Computed values

Crystal  Symmetry  System  Method  Remark  Result
CuPt9Sn2  P4/mmm, #123  substitutional Pd on the Pt site (site 4 of 4), substituted fraction x = 1/18  r2SCAN  -  lattice constant a 3.976 Å; lattice constant c 11.89 Å; mean distance from the doped site to its 12 nearest neighbours 2.791 Å; change in volume per atom -0.075 %
hexagonal La2O3  P-3m1  Se substituting for O (6-fold site), 1 in 18  r2SCAN+D3(BJ)  -  substitution energy 2.82 eV
Ir5Al  Cmmm  Ag substituting for Ir (site 1 of 3), 1 in 30  LDA  doubtful: it includes the strain energy of another functional's geometry  substitution energy 1.12 eV
AsGe2La6Te3  P-1, #2  neutral vacancy on the Te sublattice (site 2 of 2), 36-atom simulation cell  HSE06  -  density of states within about 0.4 eV of the Fermi level 0.312 states/eV per atom